Computed values

At the rev-vdW-DF2 level, the RhO(CH$_{2}$CHCH$_{2}$)/Rh(111) adsorption system shows a shortest bond from adsorbate Rh to surface Rh of 2.51 Å, a shortest bond from adsorbate O to surface Rh of 2.01 Å, a longest Rh-C bond length within the adsorbate of 2.17 Å, a longest C-C bond length within the adsorbate of 1.42 Å and a Rh-O bond length within the adsorbate of 2.01 Å.